Computed values

At the HSE06 on r²SCAN geometries level, a Zn atom (bonded to 4 O; 2.90 Å from the defect) at an O vacancy (charge 0; the missing O was bonded to 2 Ga and 2 Zn; nearest metals Ga at 1.5 Å, Zn at 1.5 Å, Ga at 1.9 Å, Zn at 2.9 Å and Ga at 3.5 Å) in amorphous GaZnO_x (Ga/Zn = 1/2) (remark: such values missed their lab check; a learned potential made the glass) shows a ⁶⁷Zn NMR quadrupolar coupling parameter C_Q of 33.6 MHz.
At the PBEsol on HSE06 geometries level, Ge on Al's site next to Mg on Al's site in wurtzite AlN (space group P63mc) (charge -1, spin 1/2, about C1 symmetry, nucleus: Ge with 4 N at 1.90 to 2.00 Å, part of the defect and with the most spin) (remark: this charge is never the stable one; the isotropic part lacks core polarization) shows a ⁷³Ge isotropic HF parameter a of -473 MHz and a ⁷³Ge axial hyperfine parameter b (defined by A∥ = a + 2b) of -6.14 MHz.
At the r²SCAN level, a free-standing 0.45 nm diameter [001] nanowire of TiSi<sub>2</sub> (space group Cmcm) (4 atoms per unit cell, composition TiSi<sub>3</sub>, T = 300 K, transport along the wire axis) (remark: not checked against measurements; partly reconstructed from the ideal cut; magnetic here, unlike the bulk, perhaps spuriously) shows a conductance in the ballistic limit (Fermi energy shifted by -0.2 eV) of 1.51 G₀, a conductance in the ballistic limit (Fermi energy shifted by -0.1 eV) of 1.63 G₀, a conductance in the ballistic limit (Fermi energy shifted by +0.1 eV) of 1.63 G₀ and a conductance in the ballistic limit (Fermi energy shifted by +0.2 eV) of 1.80 G₀.
According to ωB97M-V/C-PCM//B3LYP-D4, the NH<sub>3</sub>-promoted aqueous-phase hydrolysis of the Zr-O linkage in the Zr(OH)<sub>3</sub>-OZr(OH)<sub>3</sub> cluster representing ZrO<sub>2</sub> (hydrolytic pathway, 1 M etchant, 3 added explicit waters) (remark: this method missed its lab check; includes the metal's uptake of water; the metal may hold too few waters; forms with a further bridge, which can be much lower, were left out) has a ΔG<sub>RC</sub> relative to isolated reactants (T = 25 °C) of -142.8 kJ mol⁻¹ and a ΔG<sub>PC</sub> relative to isolated reactants (T = 25 °C) of -86.9 kJ mol⁻¹.
According to DD-r²SCAN, W on Hf's site in HfO2 (space group Pca21) (net spin 1 μB at charge -3 and 0 μB at charge -4) (remark: such values missed their lab check) has a full width at half maximum of the emission band at 0 K for hole capture at charge -4 of 0.41 eV.
At the ωB97M-V//r²SCAN+rVV10 level, the reaction La(NH2)2* + F* → La vacancy + LaF(NH2)2(g) at a top La atom (originally bonded to 9 F) on LaF<sub>3</sub> (0001) (in-plane supercell area: 1.33 nm2) (remark: not checked against measurements; a state may be metastable) shows an etch product desorption energy of 6.41 eV.
At the rev-vdW-DF2 level, atomic Si adsorbed on Ni-terminated δ-Ni2Si(100) (axes b < a < c) precovered with 13.4 Si per nm² (periodic surface cell of 1.05 square nanometres) (remark: this method missed its lab check on clean surfaces; the surface itself rearranges) shows an adsorption energy relative to that on the clean surface (positive = destabilized) of 0.48 eV.
At the LAK on r²SCAN geometries level, an O atom (bonded to 2 In and 1 Zn; 2.89 Å from the defect) at interstitial H (charge -1; as a hydroxyl; nearest metals In at 2.6 Å, In at 2.6 Å, In at 2.7 Å, Zn at 2.9 Å and In at 2.9 Å) in amorphous In-Zn oxide (In:Zn = 5:1) (remark: such values missed their lab check; a learned potential made the glass; it may ionize in a larger cell; metals trap two of the electrons, and in HSE06 such forms are almost never as stable as charge +1; includes a lasting rearrangement of the glass; the sign means little, as η is near 1) shows a ¹⁷O quadrupole coupling C_Q (eQV_zz/h) of -3.48 MHz.
According to r²SCAN, Si-site K (K<sub>Si</sub>) in WSi<sub>2</sub> (space group I4/mmm) has a Bader charge on K of 0.44 e, a μ(K) of 0 Bohr magnetons, a relaxation volume of 12.8 Å^3, a minimum K-W distance of 2.47 Å and a minimum K-Si distance of 2.69 Å.
At the harmonic transition-state theory on r²SCAN+rVV10//rev-vdW-DF2 level, the reaction IrCl(CO)3* → Ir(CO)3* + Cl* on Al/Ir-terminated IrAl(110) precovered with 7.8 H per nm² (1.02 nm² cell) (remark: the same calculation in rev-vdW-DF2 missed its lab check on clean surfaces' barriers; may be too fast, as any rise to the separated fragments isn't counted) shows a log10 of the reactive sticking coefficient at 300 °C, neglecting site blocking by the layer of 0.0.
At the LAK on r²SCAN geometries level, an O atom (bonded to 3 In and 1 Zn; 2.94 Å from the defect) at an O vacancy holding two H (charge 0; as two H on metals; the missing O was bonded to 2 In and 2 Zn; nearest metals Zn at 1.9 Å, In at 2.2 Å, In at 2.5 Å, Zn at 2.7 Å and Zn at 3.6 Å) in amorphous InZnO_x (In/Zn = 1/5) (remark: such values missed their lab check; a learned potential made the glass) shows a ¹⁷O quadrupole coupling C_Q (eQV_zz/h) of 2.31 MHz.
At the r²SCAN+rVV10 level, the reaction CH3* + H* → CH4(g) (recombinative desorption) at two bonded surface atoms (Ga-CH3 and As-H) on otherwise clean GaAs(110), strained by +3.0% in its plane (1.44 nm² cell) shows a net charge of the reacting As atom from Bader analysis of the transition state of -0.57 e, a net charge of the reacting Ga atom from Bader analysis of the transition state of 0.86 e, a net charge of the reacting H atom from Bader analysis of the transition state of 0.01 e and a net charge of the reacting C atom from Bader analysis of the transition state of -0.39 e.
According to ωB97M-V//ωB97X-D3(BJ), the gas-phase dissociation AlMe2(NC4H8)⁺ → AlMe(NC4H8) + CH3⁺ (ligand: pyrrolidino) (remark: not checked against measurements) has a dissociation energy at 0 K of 6.02 eV.
According to ωB97X-D3(BJ), the transition state of the gas-phase ligand exchange Ni(Me-amd)2 + BH3 → NiH(Me-amd) + BH2N(C(CH3)(NCH3))(CH3) (singlet path, step 1 of 2; Me-amd: N,N'-dimethylacetamidinate) (remark: spin-contaminated) has an absolute frequency of the imaginary mode of 103 1/cm, a d(Ni–B) of the additional bond between the reactants of 2.41 Å, an order of the additional nickel-boron bond between the two reacting species from Mayer analysis of 0.18, a net Hirshfeld charge on the first reactant moiety of 0.34 e and an absolute net spin population of the first-reactant fragment of 0.04.
According to ωB97M-V/SMD//B3LYP-D4, the third transition state in the aqueous cleavage of the Sn-O bond of Sn(OH)3-OSi(OH)3 (a cluster model of a silicate of Sn) by HF with H3O⁺ (3 further explicit waters, etchant at 1 mol/L, its parts already together, a path on which the metal first binds the new group; at this point: Sn-O breaks) has a Sn-O Wiberg bond order (bond to the leaving group) of 0.16.
At the LAK on r²SCAN geometries level, I-doped InGaZnO<sub>4</sub> (R3m, 1.56% of O sites, 7.7×10²⁰ cm⁻³) (Ga and Zn on distinct layers, neutral supercell dopants, site coordinated by 1 Ga + 3 Zn, host r2SCAN lattice constants, SOC neglected) (remark: the same calculation in HSE06 missed its lab check) shows a m<sub>opt</sub>,∥c (undoped host, RBA, matched electron concentration) of 0.400 m0 and a conductivity effective mass perpendicular to c (pristine host, rigid-band model, same electron density) of 0.391 m0.